crystal & case & functional & remark & result \\
\hline
Co(acac)3 adsorbed on Al/Co-terminated CoAl(110) & acac: acetylacetonate & r²SCAN+rVV10//rev-vdW-DF2 & the same calculation in rev-vdW-DF2 missed its lab check; the slab's lower magnetic state isn't used & adsorption energy (negative if bound) -2.81 eV; formation energy (against Co(s), CH4(g), H2O(g) and H2(g)) 14.87 eV \\
WCp2H2 adsorbed on hydroxylated α-Al2O3(0001), with 15.3 bridging OH per nm² & coverage 0.73 per nm², intact & HSE06-D3//r²SCAN+rVV10 & not checked against measurements & adsorption energy (negative if bound) -1.14 eV \\
acetylacetone (enol) adsorbed on amorphous SiO2 with 4.1 Si-CH3 per nm² & coverage 0.69 per nm², intact & HSE06-D3//r²SCAN+rVV10 & not checked against measurements; one small patch, and a learned potential made the glass; at best metastable, as a reacted form is lower in r2SCAN+rVV10 & adsorption energy (negative if bound) -0.70 eV \\
Hf(NMe2)4 adsorbed on GaN(0001), with OH on three in four of the top Ga atoms and H2O on the rest & coverage 0.95 per nm², intact & RPBE-D3//r²SCAN+rVV10 & not checked against measurements; the slab has an unscreened polarization field; the surface is metastable, as it has a lower form; at best metastable, as a reacted form is lower in r2SCAN+rVV10 & adsorption energy (negative if bound) -0.75 eV \\
AlCl3 on β-Si3N4(0001) with 6.0 Si-H and 6.0 NH per nm² & 0.67 intact molecules per nm² & CCSD(T)-corrected RPA+rSE//r²SCAN+rVV10 & not checked against measurements; counts from the monomer, though the vapour can be largely dimers & adsorption energy (negative if bound) -1.53 eV \\
ZrCp(NMe2)3 adsorbed on bare rutile TiO2(110) & coverage 0.87 per nm², intact & rev-vdW-DF2//r²SCAN+rVV10 & not checked against measurements; depends on the slab's thickness; at best metastable, as a reacted form is lower in r2SCAN+rVV10 & adsorption energy (negative if bound) -1.16 eV \\
HexSH adsorbed on W(110), with half a layer of O in threefold hollows (2×1) & coverage 0.88 per nm², intact & vdW-DF2 & not checked against measurements; at best metastable, as a reacted form is lower in r2SCAN+rVV10 & adsorption energy (negative if bound) -0.95 eV \\
Cl$_2$ on a Si(100)-(2×1) slab whose dimers each hold one NH$_2$ and one H, with all NH$_2$ on the same side of the row & coverage 0.85 per nm², intact & ωB97M-V//r²SCAN+rVV10 & not checked against measurements; at best metastable, as a reacted form is lower in r2SCAN+rVV10 & adsorption energy (negative if bound) -0.28 eV \\
SiCl3CH3 adsorbed on Si-terminated tetragonal WSi2(112) & - & optB88-vdW//rev-vdW-DF2 & the same calculation in rev-vdW-DF2 missed its lab check & adsorption energy (negative if bound) -0.54 eV; formation energy (against CH4(g), SiH4(g), HCl(g) and H2(g)) -3.00 eV \\
benzaldehyde adsorbed on TiN(111), with a full layer of O in the places of the next N, and H on one O in three & coverage 1.08 per nm², intact & vdW-DF2 & not checked against measurements; an idealized termination; a bond of the surface opens & adsorption energy (negative if bound) -1.23 eV \\
N2O adsorbed on Si0.5Ge0.5(100), with OH on each dimer's Si and H on its Ge, on alternate sides of the row & coverage 0.82 per nm², intact & rev-vdW-DF2//r²SCAN+rVV10 & not checked against measurements; one random arrangement of the alloy; at best metastable, as a reacted form is lower in r2SCAN+rVV10 & adsorption energy (negative if bound) -0.24 eV \\
MoF$_6$ adsorbed on Ru(0001)-(2×2)-O with 0.25 ML O in hcp hollows & coverage 0.99 per nm², intact & RPA@PBEsol//r²SCAN+rVV10 & not checked against measurements; partly dissociated, with a bond stretched by over 18% & adsorption energy (negative if bound) -0.78 eV \\
SiH(NMe2)3 adsorbed on bare Ir(111) & coverage 0.98 per nm², intact & vdW-DF2 & the same calculation in r2SCAN+rVV10 missed its lab check; at best metastable, as a reacted form is lower in r2SCAN+rVV10 & adsorption energy (negative if bound) -1.15 eV \\
SiH$_4$ adsorbate on the silicon-terminated (111) face of CoSi$_2$ already covered by 16.1 additional silicon atoms per square nanometer & 1.12 nm² cell & r²SCAN+rVV10//rev-vdW-DF2 & the same calculation in rev-vdW-DF2 missed its lab check on clean surfaces & adsorption energy (negative if bound) -0.20 eV; change in adsorption energy from the clean surface (positive if weaker) 0.01 eV \\
CO on the (001) face of fluorinated monoclinic HfO$_2$ with 7.6 bridging F/nm² & coverage 0.95 per nm², intact & rev-vdW-DF2//r²SCAN+rVV10 & not checked against measurements; one of several forms of this termination; the surface is metastable, as it has a lower form & adsorption energy (negative if bound) -0.54 eV \\
Hf(NMe2)4 adsorbed on amorphous InGaZnO4 with 6.9 OH per nm² & coverage 0.86 per nm², intact & HSE06-D3//r²SCAN+rVV10 & not checked against measurements; one small patch, and a learned potential made the glass; the surface is metastable, as it has a lower form & adsorption energy (negative if bound) -2.64 eV \\